First-principles data

Within r2SCAN, a Zn atom (bonded to 4 O; 3.90 Å from the defect) at interstitial H (charge +1; as a hydroxyl; nearest metals Zn at 2.6 Å, In at 2.6 Å, Ga at 2.6 Å, In at 2.7 Å and Zn at 2.8 Å) in amorphous InGaZnO4 (remark: not checked against measurements; a learned potential made the glass; includes a lasting rearrangement of the glass; without the cell's charged background, about 0.2 eV higher per unit of positive charge; with the core hole its sign may differ) is found to have a ΔE<sub>B</sub>(Zn 1s, initial state) with respect to the pristine-film Zn average of 0.04 eV and an initial-state contribution to the Zn 1s binding energy shift, referenced to the same atom with no defect present of -0.03 eV. A Zn atom (bonded to 3 O; to 4 O without the defect; 2.42 Å from the defect) at an O vacancy (charge 0; the missing O was bonded to 3 In and 1 Zn; nearest metals In at 1.8 Å, In at 2.1 Å, Zn at 2.4 Å, In at 2.4 Å and Ga at 2.9 Å) in In-Ga-Zn oxide (amorphous, 3:1:1 metal atomic ratio) was studied in r2SCAN (remark: not checked against measurements; a learned potential made the glass; with the core hole its sign may differ), where its ΔE<sub>B</sub>(Zn 1s, initial state) with respect to the pristine-film Zn average equals 0.79 eV and its initial-state contribution to the Zn 1s binding energy shift, referenced to the same atom with no defect present equals 0.97 eV. A Zn atom (bonded to 5 O; to 4 O without the defect; 2.95 Å from the defect) at an O vacancy holding two H (charge +2; as one H on metal and a hydroxyl; the missing O was bonded to 1 Ga and 3 Zn; nearest metals Ga at 1.7 Å, Zn at 2.1 Å, Zn at 2.1 Å, Zn at 2.3 Å and Zn at 3.4 Å) in Ga-Zn-O in the amorphous phase (Ga:Zn at. ratio 1:5) was studied in r2SCAN (remark: not checked against measurements; a learned potential made the glass; without the cell's charged background, about 0.2 eV higher per unit of positive charge; with the core hole its sign may differ), where its ΔE<sub>B</sub>(Zn 1s, initial state) with respect to the pristine-film Zn average equals -0.10 eV and its initial-state contribution to the Zn 1s binding energy shift, referenced to the same atom with no defect present equals -0.14 eV. A Zn atom (bonded to 4 O; 2.75 Å from the defect) at interstitial H (charge +1; as a hydroxyl; nearest metals Zn at 2.4 Å, Zn at 2.4 Å, Zn at 2.6 Å, Ga at 2.7 Å and Zn at 2.7 Å) in Ga-Zn-O in the amorphous phase (Ga:Zn at. ratio 1:1) was studied in r2SCAN (remark: not checked against measurements; a learned potential made the glass; includes a lasting rearrangement of the glass; without the cell's charged background, about 0.2 eV higher per unit of positive charge; with the core hole its sign may differ), where its ΔE<sub>B</sub>(Zn 1s, initial state) with respect to the pristine-film Zn average equals 0.04 eV and its initial-state contribution to the Zn 1s binding energy shift, referenced to the same atom with no defect present equals 0.05 eV. Within r2SCAN, a Zn atom (bonded to 5 O; 3.48 Å from the defect) at an O vacancy (charge +2; the missing O was bonded to 1 In, 2 Ga and 1 Zn; nearest metals In at 2.3 Å, Ga at 2.3 Å, Ga at 2.4 Å, Zn at 2.9 Å and Ga at 3.0 Å) in In-Ga-Zn oxide (amorphous, 3:2:1 metal atomic ratio) (remark: not checked against measurements; a learned potential made the glass; without the cell's charged background, about 0.2 eV higher per unit of positive charge; with the core hole its sign may differ) is found to have a ΔE<sub>B</sub>(Zn 1s, initial state) with respect to the pristine-film Zn average of 0.44 eV and an initial-state contribution to the Zn 1s binding energy shift, referenced to the same atom with no defect present of 0.30 eV. Within r2SCAN, a Zn atom (bonded to 5 O; to 4 O without the defect; 3.92 Å from the defect) at an O vacancy with one H 3.9 Å away (charge -1; as H on metal; the missing O was bonded to 1 In and 3 Zn; the metals nearest to the vacant site are In at 1.7 Å, Zn at 1.8 Å, In at 2.4 Å, In at 2.5 Å and Zn at 3.2 Å) in In-Zn-O in the amorphous phase (In:Zn at. ratio 1:2) (remark: not checked against measurements; a learned potential made the glass; it may ionize in a larger cell; metals trap two of the electrons, and in HSE06 such forms are almost never as stable as charge +1; includes a lasting rearrangement of the glass; without the cell's charged background, about 0.2 eV higher per unit of positive charge; with the core hole its sign may differ) is found to have a ΔE<sub>B</sub>(Zn 1s, initial state) with respect to the pristine-film Zn average of 0.07 eV and an initial-state contribution to the Zn 1s binding energy shift, referenced to the same atom with no defect present of -0.37 eV. A Zn atom (bonded to 4 O; 2.40 Å from the defect) at interstitial H (charge +1; as a hydroxyl; nearest metals Zn at 2.4 Å, Ga at 2.4 Å, Ga at 2.6 Å, Zn at 2.6 Å and Ga at 2.8 Å) in amorphous Ga-Zn oxide (Ga:Zn = 2:1) was studied in r2SCAN (remark: not checked against measurements; a learned potential made the glass; includes a lasting rearrangement of the glass; without the cell's charged background, about 0.2 eV higher per unit of positive charge; with the core hole its sign may differ), where its ΔE<sub>B</sub>(Zn 1s, initial state) with respect to the pristine-film Zn average equals -0.36 eV and its initial-state contribution to the Zn 1s binding energy shift, referenced to the same atom with no defect present equals 0.08 eV. Within r2SCAN, a Zn atom (bonded to 4 O; to 5 O without the defect; 3.23 Å from the defect) at interstitial H (charge -1; as a hydroxyl; nearest metals Zn at 2.4 Å, Zn at 2.7 Å, Zn at 2.7 Å, In at 2.8 Å and In at 2.9 Å) in In-Zn-O in the amorphous phase (In:Zn at. ratio 2:1) (remark: not checked against measurements; a learned potential made the glass; it may ionize in a larger cell; metals trap two of the electrons, and in HSE06 such forms are almost never as stable as charge +1; includes a lasting rearrangement of the glass; without the cell's charged background, about 0.2 eV higher per unit of positive charge; with the core hole its sign may differ) is found to have a ΔE<sub>B</sub>(Zn 1s, initial state) with respect to the pristine-film Zn average of 0.07 eV and an initial-state contribution to the Zn 1s binding energy shift, referenced to the same atom with no defect present of 0.28 eV. Within r2SCAN, a Zn atom (bonded to 4 O; 2.57 Å from the defect) at interstitial H (charge +1; as a hydroxyl; nearest metals Zn at 2.3 Å, Zn at 2.3 Å, Zn at 2.6 Å, Zn at 2.6 Å and Zn at 2.7 Å) in In-Zn-O in the amorphous phase (In:Zn at. ratio 1:5) (remark: not checked against measurements; a learned potential made the glass; without the cell's charged background, about 0.2 eV higher per unit of positive charge; with the core hole its sign may differ) is found to have a ΔE<sub>B</sub>(Zn 1s, initial state) with respect to the pristine-film Zn average of -0.01 eV and an initial-state contribution to the Zn 1s binding energy shift, referenced to the same atom with no defect present of 0.08 eV. Within r2SCAN, a Zn atom (neighbours O at 1.92, 1.96, 2.04 and 2.04 Å; nearest metal Ga at 2.89 Å; 2.39 Å from the defect) at an O vacancy (charge +2; the missing O was bonded to 2 In, 1 Ga and 1 Zn; nearest metals Ga at 2.1 Å, Zn at 2.4 Å, In at 2.4 Å, In at 2.7 Å and Ga at 3.0 Å) in In-Ga-Zn oxide (amorphous, 2:1:2 metal atomic ratio) (remark: not checked against measurements; a learned potential made the glass; includes a lasting rearrangement of the glass; without the cell's charged background, about 0.2 eV higher per unit of positive charge; with the core hole its sign may differ) is found to have a ΔE<sub>B</sub>(Zn 1s, initial state) with respect to the pristine-film Zn average of 0.38 eV and an initial-state contribution to the Zn 1s binding energy shift, referenced to the same atom with no defect present of 0.69 eV. Within r2SCAN, a Zn atom (bonded to 5 O; 3.38 Å from the defect) at an O vacancy (charge 0; the missing O was bonded to 1 Ga and 2 Zn; nearest metals Ga at 1.5 Å, Zn at 1.5 Å, Zn at 2.1 Å, Ga at 3.2 Å and Zn at 3.4 Å) in Ga-Zn-O in the amorphous phase (Ga:Zn at. ratio 1:2) (remark: not checked against measurements; a learned potential made the glass; with the core hole its sign may differ) is found to have a ΔE<sub>B</sub>(Zn 1s, initial state) with respect to the pristine-film Zn average of 0.06 eV and an initial-state contribution to the Zn 1s binding energy shift, referenced to the same atom with no defect present of 0.08 eV. Within r2SCAN, a Zn atom (bonded to 4 O; 3.56 Å from the defect) at an O vacancy (charge 0; the missing O was bonded to 2 In, 1 Ga and 1 Zn; nearest metals Zn at 1.7 Å, Ga at 1.7 Å, In at 2.4 Å, In at 2.4 Å and Ga at 3.3 Å) in In-Ga-Zn oxide (amorphous, 4:1:1 metal atomic ratio) (remark: not checked against measurements; a learned potential made the glass; with the core hole its sign may differ) is found to have a ΔE<sub>B</sub>(Zn 1s, initial state) with respect to the pristine-film Zn average of -0.23 eV and an initial-state contribution to the Zn 1s binding energy shift, referenced to the same atom with no defect present of 0.07 eV.